Calculated properties

DFT-PBE gives monoclinic Cr2FeSi2P10 (P21/c) a formation energy from the elements of -0.2 eV per atom. PBE+D3(BJ) predicts that SnCO4 (Cc) has an electron band mass of 0.60 mₑ. DFT-PBEsol predicts that Sr2TiRuO6 (I4/m) (remark: doubtful) has a formation energy from the elements of -2.6 eV per atom. DFT-PBE predicts that rhombohedral CoMo (R-3m) (remark: not the ground state) has a magnetic moment of 0.3 μ_B/atom. PET-OMAD-S (machine-learned potential) gives Ta2O5 (Cmmm) (+1% uniaxial strain along [010]) an energy difference ΔE with respect to the unstrained lattice of 1.062 meV/atom and a uniaxial normal stress (compression negative) of 2.468 GPa. B3LYP predicts that tetragonal CoZnTe2 (P-4m2) (+3% equibiaxial strain in (001), other strain components zero) has a highest spin moment of any atom of 2.326 Bohr magnetons. PBE+D3(BJ) gives trigonal Mo2S2SeTe (P3m1) (uniaxial strain ε = -1% along [0001]) a mean lateral strain ε_lat of 0.060 %. rVV10 predicts that WHfSe4 (P3m1) has a formation energy from the elements of -0.7 eV per atom.